{"formula": "B4Mn3", "sg": "No. 71", "xc": "PBEsol+DMFT", "maximum dynamically screened moment of a d shell in the paramagnetic state [Bohr magnetons]": 1.506, "maximum instantaneous local moment of a d shell [Bohr magnetons]": 2.355, "quasi-particle mass in units of the bare band mass": 3.905}
{"formula": "Ru7Al", "sg": "Fm-3m", "xc": "PBEsol+DMFT", "maximum dynamically screened moment of a d shell in the paramagnetic state [Bohr magnetons]": 0.151, "maximum instantaneous local moment of a d shell [Bohr magnetons]": 1.596, "quasi-particle mass in units of the bare band mass": 1.237}
{"formula": "NiPt3", "sg": "Pmmm", "case": "on the lattice of NiCu3", "xc": "PBEsol+DMFT", "maximum dynamically screened moment of a d shell in the paramagnetic state [Bohr magnetons]": 0.148, "maximum instantaneous local moment of a d shell [Bohr magnetons]": 0.995, "quasi-particle mass in units of the bare band mass": 1.168}
{"formula": "Ti3Se", "sg": "Cmcm", "xc": "PBEsol+DMFT", "maximum dynamically screened moment of a d shell in the paramagnetic state [Bohr magnetons]": 0.153, "maximum instantaneous local moment of a d shell [Bohr magnetons]": 1.664, "quasi-particle mass in units of the bare band mass": 1.221}
{"formula": "Ru3Zn", "sg": "No. 123", "case": "in the Co3Zn lattice", "xc": "PBEsol+DMFT", "maximum dynamically screened moment of a d shell in the paramagnetic state [Bohr magnetons]": 0.132, "maximum instantaneous local moment of a d shell [Bohr magnetons]": 1.551, "quasi-particle mass in units of the bare band mass": 1.189}
{"formula": "Cd3MnO4", "sg": "No. 47", "case": "in the MgCd3O4 lattice", "xc": "PBEsol+DMFT", "maximum dynamically screened moment of a d shell in the paramagnetic state [Bohr magnetons]": 4.853, "maximum instantaneous local moment of a d shell [Bohr magnetons]": 4.867}
{"formula": "NiV", "sg": "No. 123", "xc": "PBEsol+DMFT", "maximum dynamically screened moment of a d shell in the paramagnetic state [Bohr magnetons]": 0.264, "maximum instantaneous local moment of a d shell [Bohr magnetons]": 1.907, "quasi-particle mass in units of the bare band mass": 1.394}
{"formula": "CsTiO6Cl", "sg": "P312", "xc": "PBEsol+DMFT", "maximum dynamically screened moment of a d shell in the paramagnetic state [Bohr magnetons]": 0.032, "maximum instantaneous local moment of a d shell [Bohr magnetons]": 1.152}
{"formula": "VMoP2", "sg": "Imm2", "xc": "PBEsol+DMFT", "maximum dynamically screened moment of a d shell in the paramagnetic state [Bohr magnetons]": 0.192, "maximum instantaneous local moment of a d shell [Bohr magnetons]": 1.831, "quasi-particle mass in units of the bare band mass": 1.184}
{"formula": "AgMn2InTe4", "sg": "I-42m", "case": "+1.5% biaxial strain in the (001) plane", "xc": "PBEsol+DMFT", "maximum dynamically screened moment of a d shell in the paramagnetic state [Bohr magnetons]": 4.821, "maximum instantaneous local moment of a d shell [Bohr magnetons]": 4.840}
{"formula": "ReV", "sg": "No. 221", "xc": "PBEsol+DMFT", "maximum dynamically screened moment of a d shell in the paramagnetic state [Bohr magnetons]": 0.075, "maximum instantaneous local moment of a d shell [Bohr magnetons]": 1.755, "quasi-particle mass in units of the bare band mass": 1.084}
{"formula": "Ru5Si4Ta", "sg": "No. 123", "case": "-0.75% biaxial strain parallel to (110)", "xc": "PBEsol+DMFT", "maximum dynamically screened moment of a d shell in the paramagnetic state [Bohr magnetons]": 0.068, "maximum instantaneous local moment of a d shell [Bohr magnetons]": 1.439, "quasi-particle mass in units of the bare band mass": 1.060}
{"formula": "delafossite AlCuO2", "sg": "No. 166", "xc": "PBEsol+DMFT", "maximum dynamically screened moment of a d shell in the paramagnetic state [Bohr magnetons]": 0.008, "maximum instantaneous local moment of a d shell [Bohr magnetons]": 0.364}
{"formula": "AsNiTi", "sg": "No. 194", "xc": "PBEsol+DMFT", "maximum dynamically screened moment of a d shell in the paramagnetic state [Bohr magnetons]": 0.176, "maximum instantaneous local moment of a d shell [Bohr magnetons]": 1.640, "quasi-particle mass in units of the bare band mass": 1.258}
{"formula": "AlCo4Ta", "sg": "No. 216", "xc": "PBEsol+DMFT", "maximum dynamically screened moment of a d shell in the paramagnetic state [Bohr magnetons]": 0.232, "maximum instantaneous local moment of a d shell [Bohr magnetons]": 1.452, "quasi-particle mass in units of the bare band mass": 1.444}
{"formula": "BrINbSe2", "sg": "No. 2", "xc": "PBEsol+DMFT", "maximum dynamically screened moment of a d shell in the paramagnetic state [Bohr magnetons]": 0.000, "maximum instantaneous local moment of a d shell [Bohr magnetons]": 1.625}